{"formula": "Sr2AuSn", "sg": "Amm2", "case": "on the lattice of Sr2AuAl", "xc": "DFT (PBEsol)", "density of states within about 0.2 eV of the Fermi energy [states/eV per atom]": 0.727, "mean magnitude of the group velocity on the Fermi surface [10⁵ m/s]": 3.560, "shear modulus (VRH average) [GPa]": 12.43, "modulus of elasticity (Hill average) [GPa]": 34.06, "Hill-averaged Poisson ratio": 0.370, "longitudinal sound velocity vl (polycrystalline) [km s⁻¹]": 3.004}
{"formula": "CS2", "sg": "P42/mnm", "case": "at 6 GPa", "xc": "DFT-LDA", "calculated minimum direct band gap [eV]": 1.628}
{"formula": "PdPt2AgO6", "sg": "No. 65", "xc": "AM05", "density of states within about 0.2 eV of the Fermi energy [states/eV per atom]": 0.373}
{"formula": "ordered Fe3Sn0.5Si0.5", "sg": "No. 123", "case": "under uniaxial strain of +1.2% in the [110] direction", "xc": "r2SCAN meta-GGA", "density of states within about 0.2 eV of the Fermi energy [states/eV per atom]": 0.689, "spin polarization around the Fermi energy [%]": -46.26, "largest on-site spin moment [μB]": 2.730}
{"formula": "Au2InGa2", "sg": "P63/mmc", "case": "+2% uniaxial strain along [0001]", "xc": "r2SCAN meta-GGA", "mean transverse strain ε_trans [%]": -0.663}
{"formula": "Co3Pd", "sg": "No. 194", "case": "FM state", "xc": "DFT-LDA", "density of states within about 0.2 eV of the Fermi energy [states/eV per atom]": 0.748, "spin polarization around the Fermi energy [%]": -58.62, "largest on-site spin moment [μB]": 1.763}
{"formula": "BaCoC2O6", "sg": "No. 166", "case": "FM state", "xc": "DFT (PBEsol)", "V/N [Å3/atom]": 11.9}
{"formula": "Fe7Al2", "sg": "P-3m1", "case": "at 5 GPa", "xc": "PBEsol+DMFT", "calculated electronic band gap [eV]": 0.00}
{"formula": "Rh5Ni2", "sg": "I4/mmm", "xc": "PET-OMat-S (machine-learned potential)", "V/N [Å3/atom]": 13.2}
{"formula": "Lu3Al7", "sg": "No. 65", "xc": "DFT (PBEsol)", "ΔEf [eV atom⁻¹]": -0.29}
{"formula": "NiCu4", "sg": "P42/m", "xc": "MACE-MPA-0 (machine-learned potential)", "elastic stiffness coefficient c44 [GPa]": 88.79, "Hill-averaged Poisson ratio": 0.330, "longitudinal sound velocity vl (polycrystalline) [km s⁻¹]": 4.887, "transverse wave speed cT in a polycrystalline solid [km s⁻¹]": 2.460, "elastic Debye temperature θD [K]": 361.1}
{"formula": "Co2PdSe4", "sg": "No. 2", "case": "chemically ordered, C2/m", "xc": "SOGGA", "density of states within about 0.4 eV of the Fermi energy [states/eV per atom]": 0.686}